Compound & Case & Theory & Remark & Lowest segregation energy relative to an interstitial site in bulk RhAl (negative = favored) [eV] \\
\hline
interstitially dissolved N at the [001] symmetric tilt Σ5 (310) boundary in CsCl-type RhAl & area per solute atom of 0.84 nm² & GGA-PBEsol & not checked against measurements & -2.61 \\
interstitial N at the RhAl(110)/O-terminated α-quartz SiO$_2$(0001) interface & one solute per 1.25 nm² of interface, lattice-matched at 10:6 surface cells with a 0° twist, mismatch strain of 0.9% and -1.1% taken up by SiO$_2$ & GGA-PBEsol & not checked against measurements; an idealized interface, with no sites tried inside the SiO2; the partner has distorted & -3.26 \\